According to LAK, a neutral palladium vacancy in Pd₂HfP₂ (space group No. 164) (30-atom cell, from the pure elements) (remark: doubtful: it includes the strain energy of another functional's geometry) has an E_form of 0.6 eV.

According to HISS+SOC, a (110) slab of InPdPtSc (space group No. 216) (6.9 Å film) (remark: doubtful: it includes the strain energy of another functional's geometry) has a surface energy γ of 1.3 J m-2.

At the MS-PBEl level, a hafnium dopant on a palladium site in B2 AlPd (1 in 16) (remark: doubtful: it includes the strain energy of another functional's geometry) shows a substitution energy of 2.6 eV.

At the LDA level, a (100) film of YScGa (about 8 Å thick (on the ordered crystal's own axes)) shows a density of states within about 0.2 eV of the Fermi energy of 1.071 states/eV per atom.

At the r2SCAN level, a hafnium dopant on a titanium site (next to 1 Ru) in RuTaTi₄ (space group No. 12) (1 in 24) shows a substitution energy of 0.4 eV.

At the r2SCAN level, a (001) slab of Zn₅Rh₆B (space group No. 71) (6.1 Å film) shows an E_vac − EF of 4.8 eV.

According to r2SCAN, a neutral Ta-on-Hf antisite in a sheet of HfZrTaSe6 (36-atom cell) has an E_vac − EF of 5.2 eV.

At the r²SCAN+rVV10 level, neutral antisite aluminum on the indium sublattice in Al₄InCuO₈ (space group No. 216) (56-atom cell, from the pure elements) shows an E_form of -3.5 eV.

According to rigid-ion Morse (force field), NiZnMg₂O₄ (space group No. 65) (remark: not the ground state) has an atomic volume of 9 Å^3/atom.

According to r²SCAN+rVV10, Zr substituting for In (4-fold site) in In3AlSe6 (space group Cm) (1 in 12) (remark: doubtful: it includes the strain energy of another functional's geometry) has a substitution energy of -2.1 eV.

According to r²SCAN+SOC, Al₂Pu (space group No. 227) has a highest spin magnetic moment among all atomic sites of 5.088 μB and a maximum absolute local orbital moment of 1.815 μB.

According to PET-OMat-S (machine-learned potential), a (110) slab of GaIrRuCr (space group No. 216) (4.2 Å film) (remark: not the ground state) has a surface energy γ of 2.1 J m-2.

According to r2SCAN, a silver dopant on a gold site in Sn₆AuCo (space group No. 148) (1 in 4) has a cell parameter a of 6.411 Å, a c-axis length of 16.18 Å, an average bond length at the dopant site (6 nearest neighbors) of 2.884 Å and a relative variation of the volume per atom of 0.202 %.

According to PBEsol, Cr₁₅Sb (space group No. 141) (far pair) (remark: doubtful: the cell, or its vacuum, may be too small for this result) has a pair interaction energy (negative = attractive) of 0.397 eV.

According to RS-DDH, a cadmium dopant on a gallium site (site 4 of 4) in Ga₇N₂P₅ (space group No. 119) (14.3% Cd) (remark: doubtful) has a net magnetic moment of the simulation cell (spin only) of 0.000 μB and a highest spin magnetic moment among all atomic sites of 0.000 μB.

According to HSE06, Cd₂SiGeP₄ (space group No. 82) has a shear modulus (VRH average) of 41.78 GPa, a Hill Young's modulus EH of 106.6 GPa, a mixing energy relative to CdSiP₂ and CdGeP₂ in the I-42d structure of 0.037 meV/atom, a νH of 0.275, a longitudinal wave speed cL in a polycrystal of 5.614 km s⁻¹ and a transverse elastic wave velocity in the polycrystal of 3.126 km s⁻¹.

According to HSE06, a neutral lanthanum vacancy (next to 2 Ge, 1 P and 3 Te) in La₆GeP₂Te₃ (space group No. 2) (36-atom cell) (remark: doubtful: the average over energy may be far from the value at the Fermi level itself, and can even change the other way) has a density of states within about 0.4 eV of the Fermi energy of 0.257 states/eV per atom.

At the r2SCAN level, Sr2NiBiO6 (space group I4/mmm) shows an atomic volume of 13 Å^3/atom.

At the PBEsol+U level, HfMnAs₂O₈ (space group No. 119) (remark: not the ground state) shows a highest spin magnetic moment among all atomic sites of 4.680 μB.

At the r²SCAN+D3(BJ)-ATM level, a bismuth dopant on a tellurium site in ScRbTe₂ (space group No. 166) (1 in 14) (remark: doubtful: the k-mesh, or the interpolation on it, may be too coarse) shows a substitution energy of 2.5 eV.

At the HISS+SOC level, HfTi5N5 (space group C2/m) shows a density of states within about 0.4 eV of the Fermi energy of 0.306 states/eV per atom.

At the PBEsol level, a barium dopant on a rubidium site in AgPdRb₂F₆ (space group No. 139) (1 in 6) shows a substitution energy of -2.9 eV.

At the r²SCAN+rVV10 level, a cesium dopant on a potassium site (12-fold site) in CrK₃O₈ (space group No. 121) (1 in 6) shows a net magnetic moment of the simulation cell (spin only) of 2 μB and a highest spin magnetic moment among all atomic sites of 1.114 μB.

According to r2SCAN, neutral antisite nickel on the silicon sublattice (next to 2 Co, 5 Ni and 6 Si) in Ni₃CoSi₄ (space group No. 146) (32-atom cell) has an average outward breathing displacement of the defect's nearest neighbours of 0.001 Å and a largest atomic shift in the host crystal of 0.184 Å.

At the r2SCAN level, Co₇Rh₂NbTa₂ (space group No. 99) shows a density of states within about 0.4 eV of the Fermi energy of 0.786 states/eV per atom.

At the rev-vdW-DF2 level, ZnYPS (space group No. 166) shows a lowest zone-center optical phonon frequency (negative if imaginary) of 44.09 cm⁻¹.

According to r²SCAN+D3(BJ), a sheet of InSeF (space group C2/m) (2 layers) has a cleavage energy Ecl of 0.3 J m-2.

According to BEEF-vdW, NbWMo2 (space group Fm-3m) has a density of states within about 0.4 eV of the Fermi energy of 0.506 states/eV per atom.

At the PBEsol level, a chlorine dopant on a nitrogen site in PdMn₇N₂ (space group No. 123) (1 in 8) (remark: doubtful) shows a density of states within about 0.4 eV of the Fermi energy of 0.939 states/eV per atom, a spin polarisation of the electronic states near the Fermi level of -19.47 %, a net magnetic moment of the simulation cell (spin only) of 25.39 μB and a highest spin magnetic moment among all atomic sites of 2.993 μB.

According to r2SCAN, In₂Ca₄O (space group No. 141) has a density of states within about 0.4 eV of the Fermi energy of 0.286 states/eV per atom.

According to r2SCAN, AlCo₈NbTi₂ (space group No. 69) (remark: doubtful: the average over energy may be far from the value at the Fermi level itself, and can even change the other way) has a density of states within about 0.4 eV of the Fermi energy of 0.872 states/eV per atom.

At the HSE06 level, a neutral S vacancy (site 4 of 7) in Cd3Zn4S7 (space group Cm) (28-atom cell, from the pure elements) (remark: doubtful: it includes the strain energy of another functional's geometry) shows an E_form of 2.6 eV.